Calculated properties

Compound; Space group; System; Functional; Remark; Result
corundum (aluminum oxide); -; defect pair of a Ca atom occupying an Al lattice site and a Zr atom occupying an Al lattice site (CaAl–ZrAl), charge +2, spin 1, about C1 symmetry, nucleus: Ca with 6 O at 2.06 to 2.37 Å, part of the defect, 4.08 Å from the atom with the most spin; PBEsol on HSE06 geometries; -; "quadrupole coupling eQVzz/h of ⁴³Ca 4.30 MHz; net spin on the atom (in its Voronoi cell) 0.032 electrons"
Si DB with Si_2O backbonding near the HfO2/Si(001) interface; -; 0.6 Å into the Si from interface 2, the lower (001) face of Si against HfO2, total charge 0, reaction: Si• + H2O → Si-OH + H; r2SCAN + transition-state theory with a kT/h prefactor; "one path at one site in one model; the released atom ends up bonded, not free; more than one step, with one saddle converged; not checked against measurements"; "log10 of the zero-point-corrected reverse rate per second (at 125 °C) -3.0; log10 of the zero-point-corrected reverse rate per second (at 400 °C) 3.7"
diffusion of the pair of substitutional C and a vacancy on N sites along the Σ13 (510)[001] symmetric tilt grain boundary in rock-salt TiN; -; -; r²SCAN; not checked against measurements; segregation energy from the same defect in bulk TiN (negative if bound) -0.20 eV
monoclinic HfO2; P21/c; Sr on Hf's site next to Ta on Hf's site, charge 0, spin 1/2, about C1 symmetry, nucleus: Hf with 7 O at 2.03 to 2.23 Å, 3.09 Å from the atom with the most spin; HSE06; the isotropic part lacks core polarization; "isotropic ¹⁷⁷Hf hyperfine coupling a -7.11 MHz; axial ¹⁷⁷Hf hyperfine coupling b (A∥ = a + 2b) -0.33 MHz"
the reactant complex of the gas-phase protolysis Mo(NH2)Cl4 + NH3 → Mo(NH2)2Cl3 + HCl; -; doublet; ωB97X-D3(BJ); -; "H-Cl distance (bond that the reaction forms) 2.66 Å; H-Cl Mayer bond order (bond that the reaction forms) 0.00"
InGaZnO4 (amorphous, low density, 4.75 g/cm³); -; "In atom (bonded to 4 O and 1 H; to 5 O without the defect; 1.93 Å from the defect) at an O vacancy holding one H (charge -1; as H on metal; the missing O was bonded to 3 In; nearest metals In at 1.7 Å, In at 1.7 Å, In at 2.2 Å, Zn at 3.1 Å and Zn at 3.3 Å)"; HSE06 on r2SCAN geometries; "such values missed their lab check, which had only other elements; a learned potential made the glass; it may ionize in a larger cell; metals trap two of the electrons, and in HSE06 such forms are almost never as stable as charge +1"; quadrupole coupling C_Q of ¹¹⁵In 223 MHz
β-ZrF4(100) + 1 ZrF4 unit; -; reaction Zr(CF3COO)4* → Zr(CF3COO)4(g) at the added Zr atom (originally bonded to 6 F), surface unit cell of 1.54 nm²; ωB97M-V//r2SCAN+rVV10; "not checked against measurements; a state may be metastable"; desorption energy of the etch product 3.79 eV
bare Si(111), with adatoms and rest atoms (2×2); -; "Zr atom (in Cl3Zr; bonded to 3 Cl, and to 2 Si of the surface) of reacted ZrCl4 (split into Cl3Zr (on Si) and Cl (on Si)), adsorbate coverage of 0.65 per nm²"; HSE06 ΔSCF on r2SCAN+rVV10 geometries; "its lab check passed, but had no case like this; the real surface's full reconstruction is left out; its calibration, in a metal, may not carry over; other products may be lower; less sure, as electrons probably drifted into a level that the hole pulls down; less sure for a transition metal in a compound"; core-level Zr 3d5/2 binding energy (from the vacuum level of the adsorbate-free surface, calibrated to one measured line) 185.56 eV
SiH3SiH2SiH2* dissociation into SiH3SiH2* and SiH2* on the Co/Si-terminated CoSi2(110) surface; -; -; rev-vdW-DF2; "not checked against measurements; a bond is so stretched that an adsorbate may be little more than its pieces"; reaction energy (each species adsorbed separately) -0.45 eV
α-cristobalite SiO2(101) with 4.9 single silanols per nm²; -; "surface O atom (bonded to Si, and to Al of the adsorbate; 0.3 Å below the adsorbate-free surface's top heavy atom) beside the adsorbed product of the step O-AlEt2* → O-Al(CH2CH2)* + C2H6 (earlier: AlEt3 monomer binds at O-H and loses Et as C2H6), coverage 0.61 per nm²"; r2SCAN+rVV10; the product may have lower forms; "bond length O-Si 1.59 Å; bond length O-Al (to the adsorbate) 1.71 Å"
interstitial H in amorphous In-Sn oxide (In:Sn = 5:1); -; mean over samples; HISS; "a learned potential made the glass; the activation energy is too high, to judge by measurements on In-Ga-Zn oxides"; long-range migration barrier from the deepest site (charge +1) 1.56 eV
Zr-O bond breaking by acid hydrolysis (H3O⁺, aqueous) in the Zr(OH)3-OZr(OH)3 cluster model of ZrO2; -; no additional explicit waters, 1 M etchant, hydrolysis path; PBE0-D3(BJ)/SMD//B3LYP-D4; "this method missed its lab check; the change with temperature is unreliable; the metal has fewer neighbors than in many solids, so may react far more easily than its film; the metal may hold too few waters; with so few waters the barrier may be far off; ωB97M-V's barriers on metals are below measured ones; forms with a further bridge, which can be much lower, were left out"; "log10 of the Eyring rate per bond in s⁻¹ (80 °C, 1 mol/L of etchant) 4.6; log10 of the Eyring rate per bond in s⁻¹ (160 °C, 1 mol/L of etchant) 6.1"
reaction Ir(MeCp)(chd)* + O* → Ir(cyclo[C(CH2)CHCHCHCH])(chd)* + OH* on Ir(100); -; chd: 1,3-cyclohexadiene; r2SCAN+rVV10//rev-vdW-DF2; "the same calculation in rev-vdW-DF2 missed its lab check; an adsorbate's ring lies on the surface, and has nearly left its metal"; activation barrier from the separately adsorbed reactants 0.95 eV
reaction Hf(CH3)(Cp)* → Hf(CH3)* + (Cp)* on Si-terminated HfSi(210) (axes b < c < a); -; -; harmonic transition-state theory on RPBE//rev-vdW-DF2; "the saddle has no imaginary mode on a rigid slab; the barrier may be too low, as DFT didn't follow the whole path; a much lower path may exist; DFT didn't follow the whole path"; "log10 of the forward rate constant in s⁻¹ (200 °C) -13.6; log10 of the forward rate constant in s⁻¹ (300 °C) -9.1; log10 of the forward rate constant in s⁻¹ (400 °C) -5.9; log10 of the backward rate constant in s⁻¹ (300 °C, per site at unit coverages) 4.5"
zero-bias junction of w-Al0.67Sc0.33N(0001) with Ti-terminated TiN(111) on both sides; -; 8 cation planes thick, ordered alloy with zigzag chains of the rarer cation, rock-salt TiN strained to fit the film, single domain, with Y in place of all the outermost cations at its top interface, polarized toward the top interface; TASK on r2SCAN+rVV10 geometries; "not checked against measurements; the electrode is strained by up to 5.6%; an interface reacted"; shift of the top interface's electron barrier from the stoichiometric interface's -0.80 eV
TaCl5 adsorbed on bare Pd(111); -; coverage 0.95 per nm², intact; rev-vdW-DF2; -; shortest bond from adsorbate Ta to surface Pd 2.62 Å
amorphous In-Zn-O with In:Zn = 2:1; -; "12 O atoms (those within 4 Å of the defect) at an O vacancy (charge 0; the missing O was bonded to 3 In; nearest metals In at 1.7 Å, In at 2.3 Å, In at 2.5 Å, In at 3.0 Å and In at 3.2 Å)"; r²SCAN; "not checked against measurements; a learned potential made the glass; the structure isn't a minimum in HSE06"; mean initial-state O 1s binding-energy shift (relative to the same atoms without the defect) 0.01 eV
wurtzite gallium(III) nitride; -; defect pair of a Ge atom occupying a Ga lattice site and a Li atom occupying a Ga lattice site (GeGa–LiGa), total magnetization (μB): 2 for q = +1, 1 for q = 0; r²SCAN; one charge would lose its carrier to a band; "mass-weighted displacement ΔQ between the charge states (+1/0) 1.17 amu^½ Å; largest displacement of an atom between the charge states (+1/0) 0.14 Å"
a-HfO2/a-InGa3Zn2O8 stack; -; "O atom (bonded to 2 Ga at 1.96 to 1.99 Å, 1 In at 2.07 Å and 1 Zn at 2.15 Å; 4.0 Å from the defect's centre; 2.6 Å into the amorphous InGa3Zn2O8 from the interface) at an O vacancy with 2 N in place of 2 O beside it (charge 0; 0.2 Å into the amorphous InGa3Zn2O8 from the interface) in a stack"; HSE06 ΔSCF; "atoms' shifts narrowly missed their lab check; one small model of the interface; includes a wider rearrangement of the stack; atoms move off their sites"; core-level O 1s binding-energy shift (relative to the same atom without the defect) 0.80 eV
bare wurtzite ZnO(10-10); -; "C atom (in C5HF6O2; bonded to O and 2 C; one of 2 alike) of reacted hexafluoroacetylacetone (enol) (split into C5HF6O2 (on Zn) and H (on O)), coverage 0.75 per nm²"; r2SCAN on r2SCAN+rVV10 geometries; other products may be lower; Bader charge of C (ground state) 0.76 e
amorphous In-Zn-O with In:Zn = 5:1; -; O atom (bonded to 2 In and 2 Zn at 2.03 to 2.25 Å) (the higher in coupling of 2 such), defect-free, melt-quenched sample 5; HSE06 on r2SCAN geometries; "such values missed their lab check; a learned potential made the glass"; quadrupole coupling C_Q of ¹⁷O 3.65 MHz
amorphous Hf2Si2O5N2 network; -; reaction Hf-O + NH3 → Hf-NH2 + H-O of one molecule with one Hf-O bond, at one 1.89 Å bond picked as typical, with the attacked Hf bonded to 3 O and 2 N, and the leaving O to 1 Si and 1 Hf at an angle of 157° to the bond; rev-vdW-DF2 on r2SCAN+rVV10 geometries; "not checked against measurements; a learned potential made the glass; the search is unsure in glasses with a metal"; energy of the molecule beside the bond before it reacts (relative to the free gas and the empty glass) -0.51 eV
monoclinic ZrO2; P21/c; interstitial O, net spin 1 μB at charge -1 and 0 μB at charge -2; DD-r2SCAN + one-dimensional multiphonon theory with HSE06 coupling; "one charge is never the lowest (negative U); the host also self-traps holes; from an extrapolated curve; such values missed their lab check badly, and real capture can be far faster"; direct multiphonon capture cross-section at 300 K (hole capture at charge -2) 1.1e-15 cm²
non-crystalline Ta2O5 carrying 4.7 OH per nm² of surface; -; "C atom (bonded to 3 H and Si; one of 3 alike) of intact adsorbed SiMe3(NMe2), adsorbate coverage of 0.79 per nm²"; HSE06 ΔSCF on r2SCAN+rVV10 geometries; "not checked against measurements; one small patch, and a learned potential made the glass; the surface is metastable, as it has a lower form; at best metastable, as a reacted form is lower"; core-level C 1s binding-energy shift (relative to C bonded to 3 H and Si in gaseous SiMe3(NMe2)) -0.92 eV
AlP (F-43m) with Sn replacing 3.12% of the Al atoms (7.6×10²⁰ cm⁻³); -; periodic dopants in the neutral charge state, lattice vectors of the r2SCAN-relaxed undoped host, spin-orbit effects omitted; r²SCAN; the same calculation in HSE06 missed its lab check; "optical effective mass (undoped host with as many electrons in rigid bands) 0.422 m_e; unscreened plasma energy (undoped host with as many electrons in rigid bands) 1.58 eV"
barium fluoride; Fm-3m; fluorite phase, (111)[11-2] shear deformation with the remaining strain components free to relax; PBEsol; "past the peak, where the crystal may have given way; past the first instability in r2SCAN"; true shear stress (at 35.9% shear strain) 7.59 GPa
gaseous C6H5I; -; name: iodobenzene; binary-encounter-Bethe (BEB) theory on Hartree-Fock orbitals with an ωB97M-V threshold; this method missed its lab check; peak total electron-impact ionization cross section 17.2 Å²
a free-standing (211) film of 5 cation layers cut from antipolar orthorhombic (Pbca) Hf0.5Zr0.5O2; -; indexed on a 10.0 × 5.2 × 5.1 Å cell, Hf and Zr in alternate planes, with 4 × (O replaced by NH) on each face per 90 Å² cell; PBEsol on r2SCAN+rVV10 geometries; not checked against measurements; "surface energy (mean of both faces, relative to the crystal and free NH3 and H2O at 0 K) 1.93 J/m²; energy relative to the bulk monoclinic (P21/c) phase and free NH3 and H2O at 0 K 584.0 meV per cation; energy of the crystal that it was cut from relative to the bulk monoclinic (P21/c) phase 40.9 meV per cation; energy change from the bare film (per O replaced by NH, taking up NH3 and giving off H2O, negative if favorable) 0.965 eV"
second intermediate minimum on the reaction profile for Si–N scission by H2PO4⁻ in the water-solvated silicon nitride model cluster Si(NH2)(OH)2-NH2; -; "3 further explicit waters, etchant at 1 mol/L, associative path; at this point: adduct"; ωB97M-V/SMD//B3LYP-D4; -; "Si-N Wiberg bond order (bond to the leaving group) 0.40; intrinsic atomic orbital charge on the central Si 1.81 e; intrinsic atomic orbital charge on the leaving N -0.77 e"
BN; F-43m; Be on B's site next to Be on B's site, charge -1, spin 1/2, about C2v symmetry, nucleus: B with 4 N at 1.55 to 1.58 Å, 3.96 Å from the atom with the most spin, mean of 2 alike; r2SCAN on HSE06 geometries; in a test radical the isotropic part was over 25% off the all-electron value; "isotropic ¹¹B hyperfine coupling a -2.65 MHz; axial ¹¹B hyperfine coupling b (A∥ = a + 2b) 1.43 MHz"
amorphous In-Zn oxide (In:Zn = 1:5); -; "O atom (bonded to 1 In and 3 Zn; 3.41 Å from the defect) at interstitial H (charge -1; as a hydroxyl; nearest metals Zn at 2.4 Å, Zn at 2.5 Å, Zn at 2.7 Å, Zn at 2.8 Å and Zn at 2.8 Å)"; LAK on r2SCAN geometries; "such values missed their lab check; a learned potential made the glass; it may ionize in a larger cell; metals trap two of the electrons, and in HSE06 such forms are almost never as stable as charge +1"; quadrupole coupling C_Q of ¹⁷O -1.92 MHz
orthorhombic (Pca2_1) Hf0.5Zr0.5O2(001) ferroelectric capacitor with Mo(110) electrodes at zero bias; -; 8 cation planes thick, ordered alloy, bcc Mo strained to fit the film, abrupt single-domain model, polarization counted from cubic fluorite, with 1/6 O added for each outermost cation at its top interface, at the bottom electrode; r2SCAN+rVV10; "this method missed its lab check; includes any change in the interface's bonding"; "change in the electron barrier on polarization switching (pointing away from the electrode minus toward it) -0.02 eV; effective screening length -0.002 Å"